1. Hf3Mo2C2N3 [R3m]: GGA-PBEsol energy of formation -1.00 eV per atom
2. ordered Sr6AgIn0.5Ga0.5 [Cmmm]: MACE-MPA-0 (machine-learned potential) energy of formation -0.17 eV per atom
3. TlPtPO6 [P312]: HSE (remark: doubtful: it includes the strain energy of another functional's geometry) energy of formation -1.16 eV per atom
4. LuScRh2Te2 [P-4m2]: GGA-PBEsol energy of formation -1.08 eV per atom
5. Sn3GaN [Cmcm]: HSE energy of formation 0.46 eV per atom
6. BeZnSe2 [Pmc21]: HSE energy of formation -0.88 eV per atom
7. Ni3Zn3Ga2 [Pmmm]: r²SCAN energy of formation -0.22 eV per atom
8. Fe2PtCo2Ni2 [C2/m]: MACE-MPA-0 (machine-learned potential) energy of formation -0.06 eV per atom
9. WPt6Sn [P4/mmm]: AM05 (remark: doubtful: it includes the strain energy of another functional's geometry) energy of formation -0.26 eV per atom
10. CsRbNiF5 [Imm2]: r²SCAN energy of formation -2.52 eV per atom
11. AgBiSe2 [R3m]: LDA energy of formation -0.05 eV per atom [observed: AgBiSe2 (P-3m1): formation enthalpy = -94.1 kJ/mol, or -0.244 eV/atom (298 K, EMF)]
12. Ta2Co2AlAs [Ama2]: r²SCAN energy of formation -0.46 eV per atom